First-principles data

## As₂KNb [C2/c, #15]
HSE06 with spin-orbit coupling results
computed band gap: 0.40 eV

## MnS [I4/m, #87]
HSE results
computed band gap: 3.42 eV

## S₆SnZr₂ [C2/m, #12]
r2SCAN+rVV10 results
computed band gap: 0.20 eV

## KTa₁₀Te₁₀W₄₀ [I4/m, #87]
r²SCAN results
computed band gap: 0.00 eV

## Fe₂S₄Zn [Pc, #7]
HSE results
computed band gap: 2.28 eV

## Sb₂SrTe₄ [P2₁/m, #11]
r²SCAN results
computed band gap: 0.68 eV

## FO₂V [Cc, #9]
HSE results
computed band gap: 3.31 eV

## ErO₅SbZr [Pbcn, #60]
r2SCAN+rVV10 results
remark: 4f levels left out
computed band gap: 3.40 eV

## CuSiZr₂ [P2₁/m, #11]
r²SCAN results
computed band gap: 0.00 eV

## BaLaNbO₅ [P4/nmm, #129]
r2SCAN+rVV10 results
computed band gap: 3.95 eV

## CrGa₂ScSe₆ [P2₁/c, #14]
r2SCAN+rVV10 results
computed band gap: 1.44 eV

## Ca2Mg3CdNiS7 [P1]
HSE results
computed band gap: 3.03 eV